α-NaS, -1% [1-100] uniaxial strain; PBE+D4; electron effective mass 0.38 m_0
orthorhombic MgHgZnTe3 in Imm2, orthorhombic, -2% [010] uniaxial strain; DFT (PBEsol); electron effective mass 0.07 m_0